Calculated properties

rev-vdW-DF2 gives Ga$_{4}$TeSe$_{3}$ (R3m) an E$_{f}$ of -0.50 eV atom⁻¹.
r2SCAN gives Cd$_{3}$Zn$_{3}$Se$_{5}$Te (P3m1) an E$_{f}$ of -0.73 eV atom⁻¹.
MS1 predicts that Zr$_{2}$VS$_{4}$Te$_{2}$ (Cm) (remark: doubtful: it includes the strain energy of another functional's geometry) has an E$_{f}$ of -1.15 eV atom⁻¹.
LAK predicts that Ti$_{3}$Ir$_{2}$PdGaAl$_{2}$ (Amm2) has an E$_{f}$ of -0.87 eV atom⁻¹.
SevenNet-0 (machine-learned potential) predicts that Nb$_{2}$Cr$_{2}$CN$_{2}$ (Imm2) has an E$_{f}$ of -0.51 eV atom⁻¹.
rev-vdW-DF2 gives Hf$_{2}$STe$_{3}$ (P-3m1) an E$_{f}$ of -1.02 eV atom⁻¹.
r2SCAN gives ScHfRuIn (P4mm) an E$_{f}$ of -0.60 eV atom⁻¹.
rev-vdW-DF2 gives WOCl$_{2}$ (C2/m) an E$_{f}$ of -1.47 eV atom⁻¹. Experimentally, WOCl2 (phase not stated) has a formation enthalpy of -1.68 eV/atom (298 K).
LDA gives In$_{3}$Au$_{2}$Co$_{2}$Sb$_{3}$ (P3m1) (remark: doubtful: it includes the strain energy of another functional's geometry) an E$_{f}$ of -0.09 eV atom⁻¹.
PBEsol gives Mo4Pd3Pt (Fmm2) an E$_{f}$ of -0.13 eV atom⁻¹.
HSE06 predicts that CaZrN$_{2}$ (R-3m) has an E$_{f}$ of -1.61 eV atom⁻¹.
HSE06 predicts that Au$_{2}$NiSn (P4/mmm) has an E$_{f}$ of 0.00 eV atom⁻¹.
HSE06 gives AgAl$_{2}$S$_{3}$I (Cm) an E$_{f}$ of -0.95 eV atom⁻¹.
HSE06 predicts that Hg$_{2}$Be$_{3}$Se$_{3}$Te$_{2}$ (Cm) has an E$_{f}$ of -0.48 eV atom⁻¹.
TM predicts that HfPtO$_{4}$ (I4$_{1}$md) has an E$_{f}$ of -2.02 eV atom⁻¹.
PET-OMat-S (machine-learned potential) predicts that LuPd$_{5}$Ge$_{2}$ (Immm) has an E$_{f}$ of -0.63 eV atom⁻¹.